crystal  space group  functional  remark  energy of mixing from BaO4Br2 and BaO4I2 in the Ccce structure [meV/atom]
BaO4IBr  Aea2  r2SCAN meta-GGA  doubtful: the cell and its end members may not have kept one structure  0.315